PBEsol+SOC run on tetragonal NbAu (P4/mmm, no. 123) finished: calculated bandgap = 0.00 eV
TM run on trigonal HfMo2SiC4 (P3m1, no. 156) finished: calculated bandgap = 0.00 eV
WC run on hexagonal V4AgAlC2 (P-6m2, no. 187) finished: calculated bandgap = 0.00 eV
HSE06 run on B2 YIr (Pm-3m, no. 221) (remark: doubtful) finished: calculated bandgap = 0.33 eV
r2SCAN run on monoclinic BaSr2CdTe4 (P2/m, no. 10) finished: calculated bandgap = 1.09 eV
HSE06 run on BaSrAl2Ga2O8 (P-3), +0.5% biaxial strain in the (0001) plane finished: calculated bandgap = 5.35 eV
sX-LDA run on MoSi2-type Ti2Pd (I4/mmm, no. 139), +1.5% biaxial strain in the (110) plane finished: calculated bandgap = 0.00 eV
DD-RSH-CAM run on tetragonal MgAl2Te4 (I-4, no. 82) finished: calculated bandgap = 3.25 eV
HSE06 run on hexagonal MoPt5 (P-62m, no. 189) finished: calculated bandgap = 0.00 eV
HSE06 run on orthorhombic SnSi3C2Ge2 (Pmm2, no. 25) finished: calculated bandgap = 0.00 eV
HSE06 run on tetragonal Hf2PdCu (P4/mmm, no. 123) finished: calculated bandgap = 0.00 eV
PBEsol0 run on rhombohedral KNaO6At2 (R3, no. 146) finished: calculated bandgap = 3.15 eV
PBEsol run on trigonal Si5C (P3m1, no. 156), at 2 GPa finished: calculated bandgap = 0.00 eV
r2SCANh run on RbSbTe2 (R-3m) finished: calculated bandgap = 1.31 eV
HSE06 run on Zn2GaPN4 (I-4), +2% biaxial strain in the (001) plane finished: calculated bandgap = 3.70 eV
sX-LDA run on GeSi5 (Imm2), +3% uniaxial strain along [001], other dimensions held finished: calculated bandgap = 0.66 eV
HSE12 run on hexagonal HfZr2B6 (P6/mmm, no. 191) finished: calculated bandgap = 0.00 eV
HISS run on rhombohedral RuPd (R-3m, no. 166) finished: calculated bandgap = 0.00 eV
MS2 run on monoclinic Na2In2Se3Te (C2, no. 5) finished: calculated bandgap = 1.85 eV
DD-RSH-CAM run on monoclinic Ba2LaAsO6 (C2/m, no. 12) finished: calculated bandgap = 7.28 eV
HSE06+D3(BJ) run on tetragonal LuOBr (lutetium oxybromide) (P4/nmm, no. 129) finished: calculated bandgap = 5.42 eV
OFR2 run on trigonal La5YO9 (P31m, no. 157) finished: calculated bandgap = 3.91 eV
r2SCAN+rVV10 run on AlB2-type manganese diboride finished: calculated bandgap = 0.00 eV [experimental value: band gap = 0 eV (a metal, no gap)]
HSE12 run on orthorhombic SrCaMg4Ga2Sn2 (Amm2, no. 38) finished: calculated bandgap = 0.00 eV
HSE06+D3(BJ) run on rhombohedral ZrS2 (zirconium disulfide) (R-3m, no. 166), +3% biaxial strain in the (0001) plane finished: calculated bandgap = 1.65 eV [experimental value: unstrained ZrS2 (1T, P-3m1): band gap = 1.68 eV]
HSE06 run on orthorhombic Sc2Se2Te (Immm, no. 71), +1% biaxial strain in the (100) plane finished: calculated bandgap = 1.46 eV
HSE12s run on BaAu2AlGe (F222) finished: calculated bandgap = 0.00 eV
QSGW run on tetragonal Al2CS (P-4m2, no. 115), at 6 GPa finished: calculated bandgap = 1.75 eV
HSE06 run on Ba2SrIn2 (P-3m1) finished: calculated bandgap = 0.00 eV
HISS run on trigonal WMo3Se4Te4 (P3m1, no. 156) finished: calculated bandgap = 0.68 eV
TASK run on InAl4As3P2 (Imm2) finished: calculated bandgap = 2.13 eV
HSEsol run on tetragonal Ti2CuGe (P4/mmm, no. 123), +1% biaxial strain in the (001) plane, other dimensions held finished: calculated bandgap = 0.00 eV